Calculated properties

monoclinic Si₄Sn₃Ge in Pm, no. 6; SCAN (remark: doubtful: it includes the strain energy of another functional's geometry); mixing enthalpy with respect to R3̄m SiSn and R3̄m SiGe: 29.14 meV atom⁻¹